HSE06 run on wurtzite GaN (P63mc), S on N's site next to a vacancy of Ga, charge -1, spin 1/2, about C1 symmetry, nucleus: Ga with 4 N at 1.93 to 1.96 Å, 1.93 Å from the atom with the most spin (remark: the isotropic part lacks core polarization) finished: Fermi contact term for ⁶⁹Ga = -101 MHz, anisotropic part (A∥ − a_iso)/2 of the ⁶⁹Ga hyperfine interaction = 1.11 MHz
DD-PBE0 on HSE06 geometries run on InP, substitutional oxygen on the phosphorus site complexed with substitutional sulfur on the phosphorus site, charge +1, spin 1/2, about Cs symmetry, nucleus: O with 4 In at 2.30 to 2.31 Å, part of the defect, 2.31 Å from the atom with the most spin (remark: this charge is never the stable one) finished: isotropic ¹⁷O HFCC = -308 MHz, ¹⁷O anisotropic HFCC A_aniso (A∥ = A_iso + 2A_aniso) = -1.40 MHz, ¹⁷O nuclear quadrupole coupling e²Qq/h = -0.20 MHz, net unpaired spin inside the atomic Voronoi polyhedron = 0.099 electrons
RPBE//rev-vdW-DF2 run on AlH3(N(CH3)3) adsorbed on Al-terminated Al3Ti(110) precovered with 17.1 Al per nm², 1.4 nm² cell (remark: the same calculation in rev-vdW-DF2 missed its lab check on clean surfaces) finished: surface binding energy of the adsorbate, Eb (negative if bound) = -0.16 eV, ΔE_ads relative to the clean surface (positive = weaker adsorption) = 0.47 eV
r2SCAN run on hexagonal La2O3 (P-3m1), substitutional nitrogen on the oxygen site complexed with substitutional silicon on the lanthanum site, charge -2, at a 6-fold site of O, C1 but nearly Cs symmetry, atom: the defect's Si, with 2 O, 1 N and 4 La as neighbours finished: Einstein frequency along the stiffest axis (all other atoms fixed) = 444 cm^-1, Einstein wavenumber along the intermediate principal axis (all other atoms fixed) = 431 cm^-1, lowest vibrational wavenumber from the single-atom partial Hessian (all other atoms frozen) = 408 cm^-1